At the HSE level, a Re-on-Si substitution (ReSi) in 4H-carborundum (4H polytype, charge 0, spin 1/2, on the hexagonal site of Si, about Cs symmetry, nucleus: Si with 4 C at 1.88 to 1.90 Å, 3.1 Å from the atom with the most spin, mean of 2 alike) (remark: a mean over unlike nuclei or directions; the isotropic part lacks core polarization) shows a smallest-magnitude principal value of the ²⁹Si hyperfine tensor of -40.6 MHz, an intermediate-magnitude principal value of the ²⁹Si hyperfine tensor of -40.7 MHz and a largest-magnitude principal value of the ²⁹Si hyperfine tensor of -51.9 MHz.